Q: What does G0W0@ωB97X-D3(BJ)//ωB97X-D3(BJ) give for gaseous B(O)H (name: hydridooxoboron) (remark: not checked against measurements)?
A: The binding energy of occupied level 4, counted from the highest, with levels of like energy grouped is 30.6 eV.